HSEsol run on AlVF5 (001) surface (Immm), 11.3 Å thick (remark: doubtful: it includes the strain energy of another functional's geometry) finished: surface energy = 1.01 J/m2
DFT-PBEsol run on RhNb2 (101) surface (I4/mcm), 8.0 Å thick finished: surface energy = 2.65 J/m2
r2SCAN+SOC run on La2Cu2Ga (Immm), (100) surface, 4.3 Å film (remark: doubtful: it includes the strain energy of another functional's geometry) finished: surface energy = 1.03 J/m2
r2SCAN+SOC run on CaZrP (P4/nmm), (100) surface, 14.4 Å film (remark: doubtful: it includes the strain energy of another functional's geometry) finished: surface energy = 1.27 J/m2
hybrid DFT (HSE06) run on Cu3Si (P63/mmc), (0001) surface, 4.1 Å film (remark: doubtful: it includes the strain energy of another functional's geometry) finished: surface energy = 1.10 J/m2
DFT-PBEsol run on InGeTe2 (11-20) surface (R-3m), 8.5 Å thick finished: surface energy = 0.30 J/m2
DFT-PBEsol run on TiSc4N4 (100) surface (I4/m), 3.5 Å thick finished: surface energy = 1.95 J/m2
DFT-PBEsol run on AuLaSi (11-20) surface (P-6m2), 8.6 Å thick finished: surface energy = 1.36 J/m2
EAM (force field) run on Cu2PdPt8 (001) surface (C2/m), 11.8 Å thick finished: surface energy = 2.63 J/m2
DFT (r2SCAN) run on NiPdPtMo (110) surface (P4mm), 5.7 Å thick finished: surface energy = 2.36 J/m2
DFT (LDA) run on NbPdZn2 (P4/mmm), (110) surface, 8.1 Å film (remark: doubtful: it includes the strain energy of another functional's geometry) finished: surface energy = 1.95 J/m2
DFT-PBEsol run on Zn2Ni6Pt (100) surface (C2/m), 7.6 Å thick finished: surface energy = 2.12 J/m2
DFT-PBEsol run on PdMgSr (100) surface (Pnma), 7.5 Å thick finished: surface energy = 0.90 J/m2
DFT (r2SCAN) run on Bi2Rh2Sr (010) surface (P21/m), 9.5 Å thick finished: surface energy = 0.68 J/m2
DFT (r2SCAN) run on Mo3N2 (R-3c), (10-11) surface, 6.2 Å film finished: surface energy = 2.12 J/m2
hybrid DFT (HSE06) run on TaMn4Al3 (P4/mmm), (110) surface, 6.3 Å film (remark: doubtful: it includes the strain energy of another functional's geometry) finished: surface energy = 1.62 J/m2
SCAN+rVV10 run on La3NTeSe (010) surface (P21/m), 8.4 Å thick (remark: doubtful: it includes the strain energy of another functional's geometry) finished: surface energy = 0.95 J/m2
PET-OMAD-S (machine-learned potential) run on Ga3RhCa3Ge2 (10-10) surface (P-62m), 17.8 Å thick finished: surface energy = 0.92 J/m2
DFT (r2SCAN) run on Au3Sn2Bi (P21/m), (100) surface, 14.4 Å film finished: surface energy = 0.45 J/m2
TM run on SnAg4Pd (100) surface (C2/m), 8.6 Å thick (remark: doubtful: it includes the strain energy of another functional's geometry) finished: surface energy = 1.24 J/m2
hybrid DFT (HSE06) run on AgMgSr6 (100) surface (I4/mmm), 5.7 Å thick (remark: doubtful: it includes the strain energy of another functional's geometry) finished: surface energy = 0.36 J/m2
vdW-DF-cx run on NiIrCr (010) surface (P21/m), 10.4 Å thick (remark: doubtful: it includes the strain energy of another functional's geometry) finished: surface energy = 3.15 J/m2
DFT-PBEsol run on 2H-copper(I) aluminate (10-10) surface, 9.9 Å thick finished: surface energy = 1.08 J/m2
DFT (r2SCAN) run on SnIn2Rh2 (10-10) surface (P-3m1), 11.5 Å thick finished: surface energy = 1.39 J/m2
DFT (r2SCAN) run on AlInBSb3 (010) surface (Cm), 6.2 Å thick finished: surface energy = 0.57 J/m2
DFT (LDA) run on TaW3 (Immm), (010) surface, 6.7 Å film (remark: doubtful: it includes the strain energy of another functional's geometry) finished: surface energy = 3.80 J/m2
sX-LDA run on BeNaP (100) surface (P4/nmm), 13.1 Å thick (remark: doubtful: it includes the strain energy of another functional's geometry) finished: surface energy = 0.69 J/m2
WC run on ScAu5 (P-62m), (10-10) surface, 13.0 Å film (remark: doubtful: it includes the strain energy of another functional's geometry) finished: surface energy = 1.50 J/m2
vdW-DF3-opt1 run on InRuSc (110) surface (I4mm), 7.1 Å thick (remark: doubtful: it includes the strain energy of another functional's geometry) finished: surface energy = 1.64 J/m2
SevenNet-0 (machine-learned potential) run on Zr3HfMg2N6 (010) surface (C2/m), 14.3 Å thick finished: surface energy = 1.64 J/m2
hybrid DFT (HSE06) run on SnNiCoZr (110) surface (F-43m), 8.8 Å thick (remark: doubtful: it includes the strain energy of another functional's geometry) finished: surface energy = 1.51 J/m2
PBEsol+D3(BJ) run on CuBSSe (010) surface (Cc), 7.2 Å thick (remark: doubtful: it includes the strain energy of another functional's geometry) finished: surface energy = 0.90 J/m2